DFT results

With r2SCAN, we obtain for BeLiVO₄ in No. 82 ((100) plane strained biaxially by +2.25%) an atomic volume of 11 Å³ per atom.
Calculations on ordered Ga₀.₅Al₀.₅N in No. 123 (at 6 gigapascals) with PBEsol yield an atomic volume of 9 Å³ per atom.